Computed values

## CsRbBr<sub>2</sub>F<sub>4</sub> (space group R-3m)
r2SCAN results
electron band mass: 1.65 m_0

## Zn<sub>3</sub>In<sub>2</sub>Se<sub>6</sub> (space group R3), +2.25% uniaxial strain along [11-20]
PBEsol results
electron band mass: 0.10 m_0

## ScB<sub>3</sub>N<sub>4</sub> (space group Cm)
rev-vdW-DF2 results
remark: doubtful: the gap is so narrow that the bands may be inverted
electron band mass: 0.45 m_0

## C3H5As3O8 (space group Cmc21)
r2SCAN+D3(BJ) results
electron band mass: 0.97 m_0

## In3GaAl3P7 (space group R3m)
PBEsol results
remark: doubtful
electron band mass: 0.14 m_0

## BiAs<sub>3</sub>Te<sub>6</sub> (space group P2<sub>1</sub>/m)
r2SCAN results
electron band mass: 0.19 m_0

## Sn<sub>2</sub>GeS<sub>6</sub> (space group R-3), at 4 GPa
rev-vdW-DF2 results
electron band mass: 0.30 m_0

## BeTiIrAl (space group F-43m)
PBEsol results
electron band mass: 1.16 m_0

## C<sub>6</sub>H<sub>4</sub>N<sub>2</sub>Se (space group P2<sub>1</sub>/c), at 1.5 GPa
LDA results
remark: doubtful
electron band mass: 2.56 m_0

## MgBeZn<sub>4</sub>S<sub>6</sub> (space group Cm), +2% uniaxial strain along [100]
r2SCAN results
electron band mass: 0.25 m_0

## Ag<sub>3</sub>CuY<sub>4</sub>Te<sub>8</sub> (space group P-4)
PBEsol results
electron band mass: 1.11 m_0

## Ag<sub>2</sub>CdSiSe<sub>3</sub>Te (space group Cm), at 1.5 GPa
r2SCAN-L results
electron band mass: 0.11 m_0

## NiAs-type baria
TASK results
electron band mass: 0.53 m_0
measured: BaO (phase not stated): electron mass 0.86 m_e (500 to 700 K, polaron, Hall mobility)

## Zn<sub>2</sub>Sn<sub>2</sub>AsP<sub>2</sub>Sb (space group P1)
r2SCAN results
electron band mass: 0.05 m_0

## Cd<sub>4</sub>SnSe<sub>5</sub> (space group I-4), on the lattice of Cd4ZnSe5
PBEsol results
electron band mass: 0.48 m_0

## brookite titanium(IV) oxide, -0.75% uniaxial strain along [100]
r2SCAN results
electron band mass: 1.42 m_0
measured: unstrained TiO2 (anatase, I41/amd): electron mass 1 m_e (approximate)